Computed values

AgNb3 in Pm-3m by GGA-PBEsol → theoretical density 9.288 g/cm³, ⟨d_NN⟩ 2.902 Å, a-axis lattice constant 4.104 Å, average Nb-site bond length (12 nearest neighbors) 2.902 Å
TiO2 in P3221 by GGA-PBE → theoretical density 2.193 g/cm³, ⟨d_NN⟩ 1.822 Å, a-axis lattice constant 5.756 Å, c 6.324 Å, min. NN distance for Ti 1.822 Å [measured: TiO2 (rutile, P42/mnm): density 4245 kg/m³ (calculated from lattice parameters)]
rock salt NiO, (110) biaxial strain, ε = -3% by GGA-PBE → theoretical density 6.810 g/cm³, ⟨d_NN⟩ 2.043 Å, d_min(O–first shell) 2.043 Å, longest O–neighbour distance in the first coordination sphere 2.113 Å, ε_zz (z normal to the (110) plane) 3.518 % [measured: unstrained NiO (Fm-3m): density 6.67 g/cm³ (slightly nickel-deficient)]
ordered W0.75Mo0.25S2 in Pm by PBE+D3(BJ) → theoretical density 7.085 g/cm³, ⟨d_NN⟩ 2.411 Å, a-axis lattice constant 5.685 Å, b 3.190 Å, c 11.68 Å, angle β between the conventional lattice vectors a and c 90.05 deg
AlBNP in P3m1 by PBE+D3(BJ) → theoretical density 2.574 g/cm³, ⟨d_NN⟩ 1.891 Å, a-axis lattice constant 3.048 Å, c 13.27 Å, Al-site bond distance averaged over the first neighbor shell 2.080 Å
Ba4BiSb in Cmcm by GGA-PBE → theoretical density 5.355 g/cm³, ⟨d_NN⟩ 3.607 Å, a-axis lattice constant 7.547 Å, b 19.16 Å, c 7.549 Å
HfSi2 in Fddd by GGA-PBE → theoretical density 8.018 g/cm³, ⟨d_NN⟩ 2.639 Å, a-axis lattice constant 5.057 Å, b 8.631 Å, c 8.907 Å, average Hf-site bond length (10 nearest neighbors) 2.815 Å [measured: HfSi2 (Cmcm): density 8.03 g/cm³ (theoretical density)]
Sn2W in P6_222 by GGA-PBEsol → theoretical density 12.15 g/cm³, ⟨d_NN⟩ 2.891 Å, a-axis lattice constant 5.176 Å, c 7.443 Å, average Sn-site bond length (10 nearest neighbors) 2.952 Å